First-principles data

SiMe3(OMe) adsorbed on fluorinated α-Al2O3(0001), with 15.3 bridging F per nm², adsorbed as the whole molecule, 0.73 per square nanometre by r2SCAN+rVV10 => shortest nonbonded distance from adsorbate O to surface Al 3.38 Å